DFT results

formula; space group; case; theory; result
Cd2Hg2SeS2Te; Pm; -1% uniaxial strain along [010]; r²SCAN; "unit-cell edge length a 7.095 Å; b lattice parameter 4.300 Å; c-axis lattice parameter 7.529 Å; crystal density 6.482 g cm⁻³; mean NN distance 2.608 Å; d_min(Te–first shell) 2.787 Å"
CrGe₂; P6₂22, No. 180; -; r²SCAN; "unit-cell edge length a 4.640 Å; c-axis lattice parameter 6.568 Å; crystal density 8.025 g cm⁻³; mean NN distance 2.564 Å"
NbIr₅; Cmmm, No. 65; -; r²SCAN; "unit-cell edge length a 3.883 Å; b lattice parameter 11.64 Å; c-axis lattice parameter 3.891 Å; crystal density 19.90 g cm⁻³; mean NN distance 2.710 Å"
MnFe₂ZnN; P4/mmm, No. 123; -1% biaxial strain in the (110) plane; r²SCAN; "unit-cell edge length a 3.766 Å; c-axis lattice parameter 3.977 Å; crystal density 7.242 g cm⁻³; mean NN distance 2.055 Å; d_min(N–first shell) 1.883 Å; longest N–neighbour distance in the first coordination sphere 1.989 Å"
MgTiZn₆; P4/mmm, No. 123; -; r²SCAN; "unit-cell edge length a 3.966 Å; c-axis lattice parameter 7.695 Å; crystal density 6.373 g cm⁻³; mean NN distance 2.746 Å"
Al4P3As; P-4m2; -; r²SCAN; "unit-cell edge length a 3.905 Å; c-axis lattice parameter 11.04 Å; crystal density 2.719 g cm⁻³; mean NN distance 2.384 Å; d_min(P–first shell) 2.377 Å; longest P–neighbour distance in the first coordination sphere 2.378 Å"
SiGe; Pmma, No. 51; at 3 GPa; r²SCAN; "unit-cell edge length a 3.879 Å; b lattice parameter 3.885 Å; c-axis lattice parameter 5.480 Å; crystal density 4.051 g cm⁻³; mean NN distance 2.359 Å; d_min(Ge–first shell) 2.375 Å"
TaW3Mo4; Pmm2; -; r²SCAN; "unit-cell edge length a 5.032 Å; b lattice parameter 5.078 Å; c-axis lattice parameter 5.088 Å; crystal density 14.26 g cm⁻³; mean NN distance 2.601 Å"